Computed values

| Crystal | Symmetry | System | Theory | Remark | Result |
|---|---|---|---|---|---|
| beta-Ga₂O₃ | C2/m, no. 12 | O self-interstitial (Oᵢ) | r2SCAN with HSE06 band edges | - | number of unpaired electrons (q = +2) 0.00 |
| MgBeS2 | I-42d | interstitial Mg | r2SCAN with HSE06 band edges | further charges may be stable | number of unpaired electrons (q = 0) 0.00 |